Computed values

Formula	Space group	System	Method	Remark	Direct nonradiative multiphonon electron capture cross section at T = 300 K, initial charge state 0 [cm²]
Ga1 In1 O4 Zn1	P2/m	O-site N paired with a Zn antisite on the Ga site (N_O–Zn_Ga), with its cations ordered, on the O site with 2 Ga + 2 Zn neighbours at a mean 1.99 Å, net spin 2 μB at charge 0 and 1 μB at charge -1, in a metastable form at charge -1	r2SCAN + one-dimensional multiphonon theory with HSE06 coupling	one charge is never the lowest (negative U); the pair isn't bound at some charges; other routes probably dominate; depends on where the coupling is taken; such values missed their lab check badly, and real capture can be far faster	2.6e-19